Simulation summary

| crystal | symmetry | lab value | functional | result |
|---|---|---|---|---|
| SrGe2Sb2 | C2/m, No. 12 | - | DFT-PBEsol | shear modulus (Hill average) 28.47 GPa; Young's modulus (Hill average) 70.96 GPa; Poisson's ratio (Hill average) 0.246; longitudinal speed of sound in a polycrystal 3.837 km/s; transverse speed of sound in a polycrystal 2.227 km/s; elastic Debye temperature 243.6 K |
| rhombohedral lithium metaniobate | R3c, No. 161 | shear modulus 68 GPa, Young's modulus 170 GPa, C11 203 GPa (single crystal), C12 53 GPa (single crystal, constant field), C13 75 GPa (single crystal, constant field), C33 242.4 GPa (single crystal) | SevenNet-0+D3(BJ) (machine-learned potential) | shear modulus (Hill average) 50.46 GPa; Young's modulus (Hill average) 130.3 GPa; elastic constant C11 171.4 GPa; elastic constant C12 65.95 GPa; elastic constant C13 67.30 GPa; elastic constant C33 193.5 GPa |